First-principles data

PET-MAD-S 1.6 (machine-learned potential) predicts that Zn2Be2STe3 in Pmm2, No. 25 has a bulk modulus B0 of 57 GPa. DFT (PBEsol) gives In3Pd2 in P-3m1, No. 164 (+2.4% uniaxial strain along [0001]) (remark: doubtful) a strain energy of 4.338 meV per atom.